Relaxed structures from a DFT study of the aqueous cleavage of the Si-O bond of Si(OH)F2-OH by two HF; 3 further explicit waters, its parts already together

They can include metastable forms and fragments. Learned potentials proposed many of the starting structures.

The reactants' complex (4 F, 10 H, 5 O and 1 Si atoms, singlet), relaxed in B3LYP-D4 in a continuum of water:
20
pbc="F F F"
O -0.951 -1.918 1.543
Si -1.244 -1.957 -0.03
F -0.346 -3.043 -0.789
F -2.738 -2.501 -0.195
O -1.033 -0.581 -0.842
F 1.06 -0.563 2.456
F 2.605 1.183 -0.904
O 1.16 -0.038 -2.394
O 1.119 1.508 1.32
O -1.417 1.759 0.318
H -1.242 0.304 -0.421
H 0.207 1.682 0.978
H 1.56 -0.875 -2.683
H 0.351 -0.288 -1.884
H 1.099 0.388 1.933
H -0.171 -1.419 1.913
H -1.601 2.501 -0.282
H 2.009 0.646 -1.547
H 1.692 1.423 0.521
H -2.12 1.788 0.988

The products' complex (4 F, 10 H, 5 O and 1 Si atoms, singlet), relaxed in B3LYP-D4 in a continuum of water:
20
pbc="F F F"
O 0.504 -1.213 1.733
Si 0.407 -2.114 0.337
F -0.707 -3.18 1.017
F -0.682 -1.737 -0.838
O 0.517 1.506 1.829
F 1.518 -1.056 -0.395
F 1.422 -3.355 0.036
O 1.367 1.131 -2
O -2.394 0.515 -0.851
O -0.423 2.134 -0.456
H 1.466 0.267 -1.546
H 1.425 1.825 1.949
H 1.053 0.923 -2.894
H -1.957 -0.358 -0.838
H -1.242 1.534 -0.581
H -0.046 -1.541 2.461
H 0.58 0.517 1.818
H -3.046 0.487 -0.133
H 0.274 1.796 -1.128
H -0.036 1.917 0.48

An intermediate (4 F, 10 H, 5 O and 1 Si atoms, singlet), relaxed in B3LYP-D4 in a continuum of water:
20
pbc="F F F"
O 1.278 -1.256 -0.402
Si -0.202 -1.921 0.05
F -0.098 -3.084 -1.184
F -0.302 -0.769 1.299
O -1.651 -1.334 -0.551
F -0.215 -3.112 1.171
F -0.126 2.341 -1.434
O 1.81 1.242 -0.162
O 1.069 1.373 2.272
O -2.087 1.29 -0.62
H 1.7 -1.684 -1.164
H -1.964 -1.777 -1.354
H 1.09 1.716 -0.683
H -1.026 1.865 -1.086
H 1.601 1.397 0.836
H 1.645 0.239 -0.299
H 0.535 0.557 2.177
H 1.751 1.164 2.93
H -2.846 1.457 -1.202
H -1.963 0.297 -0.596

An intermediate (4 F, 10 H, 5 O and 1 Si atoms, singlet), relaxed in B3LYP-D4 in a continuum of water:
20
pbc="F F F"
O -0.401 0.153 -1.17
Si -2.096 0.07 -0.47
F -2.349 1.512 -1.175
F -3.68 -0.005 0.057
O -1.452 0.01 1.055
F 2.427 1.213 1.542
F -2.275 -1.294 -1.337
O 1.085 -0.76 1.682
O 1.111 2.168 -0.637
O 1.167 -1.967 -0.814
H 0.178 -0.66 -1.089
H 1.854 0.341 1.618
H 0.15 -0.462 1.546
H 1.624 1.935 0.17
H 1.268 -1.297 0.876
H -2.096 -0.048 1.778
H 0.176 0.969 -0.95
H 0.606 2.963 -0.402
H 0.74 -2.834 -0.91
H 1.962 -2.006 -1.371

An intermediate (4 F, 10 H, 5 O and 1 Si atoms, singlet), relaxed in B3LYP-D4 in a continuum of water:
20
pbc="F F F"
O -0.426 -1.161 1.389
Si -1.04 0.292 1.897
F -1.49 -0.273 3.403
F -0.051 1.4 2.559
O -0.595 1.034 0.277
F -2.575 0.683 1.536
F 0.259 -1.692 -2.586
O -1.7 0.021 -1.81
O 1.478 -1.445 -0.544
O 1.995 1.266 -0.29
H -0.484 -1.885 2.032
H 1.841 -0.53 -0.526
H 2.559 1.581 0.435
H 0.793 -1.432 0.172
H -1.888 0.681 -2.495
H 0.375 1.176 0.076
H -1.045 -0.596 -2.209
H 0.811 -1.594 -1.702
H -1.036 0.65 -0.563
H 2.218 1.823 -1.054

The products' complex (4 F, 10 H, 5 O and 1 Si atoms, singlet), relaxed in B3LYP-D4 in a continuum of water:
20
pbc="F F F"
O -1.075 0.634 -1.74
Si -1.095 1.807 -0.559
F -2.388 2.776 -0.335
F -1.772 0.682 0.52
O 1.218 -1.683 0.734
F -0.404 2.952 -1.587
F 0.166 1.997 0.481
O -0.109 -1.893 -1.434
O 2.56 0.513 0.519
O -0.59 -0.919 2.387
H -0.735 0.94 -2.595
H 0.513 -1.44 1.441
H 1.844 1.174 0.457
H -0.538 -1.008 -1.551
H 3.063 0.602 -0.307
H -0.836 -2.53 -1.357
H 0.693 -1.806 -0.149
H 1.798 -0.848 0.621
H -1.107 -0.33 1.796
H -1.205 -1.619 2.658
